DFT results

crystal & symmetry & system & theory & result \\
\hline
W & No. 229 & ordered alloy formed by replacing 1 out of every 16 W atoms with Cu, uncharged W$_{15}$Cu ordered cell, symmetry Pm-3m, pulled along [100] under uniaxial stress & DFT (r2SCAN) & transverse strain ε$_⊥$ orthogonal to [010] and the load under an applied tensile strain of 1% -0.3 %; transverse strain ε$_⊥$ orthogonal to [010] and the load under an applied tensile strain of 2.5% -0.7 %; transverse strain ε$_⊥$ orthogonal to [010] and the load under an applied tensile strain of 5% -1.4 %; transverse strain ε$_⊥$ orthogonal to [010] and the load under an applied tensile strain of 7.5% -2.2 %; transverse strain ε$_⊥$ orthogonal to [010] and the load under an applied tensile strain of 10% -3.0 %; transverse strain ε$_⊥$ orthogonal to [010] and the load under an applied tensile strain of 12.5% -3.9 % \\
Si$_3$N$_4$ & No. 159 & α-Si$_3$N$_4$ prototype, [10$\bar{1}$0] tension, other five stress components relaxed & DFT (r2SCAN) & transverse strain ε$_⊥$ orthogonal to [1$\bar{2}$10] and the load under an applied tensile strain of 1% -0.2 %; transverse strain ε$_⊥$ orthogonal to [1$\bar{2}$10] and the load under an applied tensile strain of 2.5% -0.5 %; transverse strain ε$_⊥$ orthogonal to [1$\bar{2}$10] and the load under an applied tensile strain of 5% -0.9 %; transverse strain ε$_⊥$ orthogonal to [1$\bar{2}$10] and the load under an applied tensile strain of 7.5% -1.3 %; transverse strain ε$_⊥$ orthogonal to [1$\bar{2}$10] and the load under an applied tensile strain of 10% -1.6 %; transverse strain ε$_⊥$ orthogonal to [1$\bar{2}$10] and the load under an applied tensile strain of 12.5% -1.9 % \\
Y2O3 & Ia-3 & bixbyite-type structure, in tension along [100], other stresses relaxed & DFT (r2SCAN) & lateral strain in the [010] direction at 15% elongation -4.2 %; lateral strain in the [010] direction at 17.5% elongation -4.8 % \\
AlN & No. 216 & tensile axis ∥ [100], all other σ$_{ij}$ = 0 & DFT (r2SCAN) & transverse strain ε$_⊥$ orthogonal to [010] and the load under an applied tensile strain of 1% -0.3 %; transverse strain ε$_⊥$ orthogonal to [010] and the load under an applied tensile strain of 2.5% -0.8 %; transverse strain ε$_⊥$ orthogonal to [010] and the load under an applied tensile strain of 5% -1.5 %; transverse strain ε$_⊥$ orthogonal to [010] and the load under an applied tensile strain of 7.5% -2.2 %; transverse strain ε$_⊥$ orthogonal to [010] and the load under an applied tensile strain of 10% -2.8 %; transverse strain ε$_⊥$ orthogonal to [010] and the load under an applied tensile strain of 12.5% -3.2 % \\